Calculated properties

r²SCAN run on BaCaOS (P63mc) finished: lowest ω_opt(Γ) (< 0 if imaginary) = 50.06 cm⁻¹, average electronic part of the relative permittivity = 3.671, mean long-wavelength refractive index = 1.916, Δn (n_e − n_o) = -0.009
r²SCAN run on InWN3 (R3c) finished: heat of formation = -0.18 eV per atom